crystal  symmetry  system  functional  mean distance to the nearest neighbour [Å]  distance between the film's outermost nuclei [Å]  shortest distance between two atoms [Å]
InAl2As2Sb  Imm2  (100) surface, 6.3 Å film  DFT (PBEsol)  2.515  5.039  2.432